DFT results

hydroxylated α-cristobalite SiO2(101) (single silanols, 4.9 OH/nm²), band of the Si-O stretch of OH bonded to Si (the lower in wavenumber of 2 such; one mode per cell) at the reacting site after the step O-SiMe3* + ZrCp(NMe2)3 → O-Zr(C5H5)(NMe2)2* + SiMe3(NMe2) (earlier: SiMe3(NMe2) binds at O-H and loses NMe2 as HNMe2), cell area 1.6 nm² | rev-vdW-DF2 (remark: the product may have lower forms) | average bond length for the stretching mode 1.648 angstrom
hydroxylated (-111)-oriented monoclinic HfO2 surface with 2.3 × 10¹⁴ terminal and 2.3 × 10¹⁴ bridging OH per cm², band of the Hf-O stretch of OH bonded to two Hf (the lower in wavenumber of 2 such; one mode per cell) at the reacting site after the step O-H* + HfCl4 → O-HfCl3* + HCl, cell area 1.3 nm² | r2SCAN+rVV10 (remark: the product may have lower forms) | average bond length for the stretching mode 2.146 angstrom | Cartesian interatomic force constant along the bond 6.4 eV/Å²
amorphous InGaZnO4 with 6.9 OH per nm², band of the W-O stretch of O bonded to Ga and W (mixed with the Ga-O stretch of O bonded to Ga and W; one mode per cell) at the reacting site after the step O-WF5* + H2O → O-WF4(OH)* + HF (earlier: WF6 binds at O-H and loses F as HF), 1.2 nm² cell | GGA-PBEsol (remark: one small patch, and a learned potential made the glass; the product may have lower forms) | average bond length for the stretching mode 1.807 angstrom
β-Si3N4(0001) with surface densities of 6.0 nm⁻² for NH2 and 6.0 nm⁻² for NH, band of the symmetric N-H stretch of weakly hydrogen-bonded NH2 bonded to Hf and Si (one mode per cell) at the reacting site before the step N-Hf(NH2)(NMe2)2* + NH3 → N-Hf(NH2)2(NMe2)* + HNMe2 (earlier: Hf(NMe2)4 binds at N-H and loses NMe2 as HNMe2, then NH3 replaces the grafted group's NMe2 with NH2, releasing HNMe2), cell area 1.5 nm² | rev-vdW-DF2 | average bond length for the stretching mode 1.027 angstrom
Ru(0001) with no preadsorbed species, band of the antisymmetric W-F stretch of F bonded to W (one mode per cell) at the reacting site after the step WF5* → WF4* + F* (earlier: WF6 dissociates at its bond to F), cell area 1.0 nm² | r2SCAN+rVV10 (remark: the product may have lower forms) | average bond length for the stretching mode 1.848 angstrom | Cartesian interatomic force constant along the bond 27.4 eV/Å²
Al(111) with no preadsorbed species, band of the Mo-O stretch of O bonded to Al and Mo (one mode per cell) at the reacting site after the step MoO2Cl2 → MoOCl2* + O*, cell area 1.1 nm² | r2SCAN+rVV10 (remark: the product may have lower forms) | average bond length for the stretching mode 1.839 angstrom | Cartesian interatomic force constant along the bond 21.5 eV/Å²
amorphous Al2O3 with 7.2 OH/nm², band of the O-H stretch of hydrogen-bonded OH bonded to two Al (the lower in wavenumber of 2 such; one mode per cell) at the reacting site after the step O-H* + HfCl4 → O-HfCl3* + HCl, cell area 1.1 nm² | r2SCAN+rVV10 (remark: one small patch, and a learned potential made the glass; other bonds also changed, which the equation doesn't show; the product may have lower forms) | average bond length for the stretching mode 1.006 angstrom | Cartesian interatomic force constant along the bond 31.0 eV/Å² | hydrogen-bonded H···O separation 1.69 angstrom
Ir(111) with no preadsorbed species, band of the C-C stretch of CH3 bonded to C (2 modes per cell) at the reacting site after the step ZnEt* → Zn* + Et* (earlier: ZnEt2 dissociates at its bond to Et), cell area 1.0 nm² | r2SCAN+rVV10 (remark: the product may have lower forms) | average bond length for the stretching mode 1.514 angstrom
Si(110) with adsorbed H covering the rest of the surface, band of the symmetric C-H stretch of CH3 bonded to Ga (mixed with the symmetric C-H stretch of CH3 bonded to Si; 2 modes per cell) at the reacting site after the step Ga(CH3)3(g) → Ga(CH3)2* + CH3* (at two bonded surface atoms (bare Si and bare Si)), cell area 1.3 nm² | GGA-PBEsol (remark: the product may have lower forms) | average bond length for the stretching mode 1.104 angstrom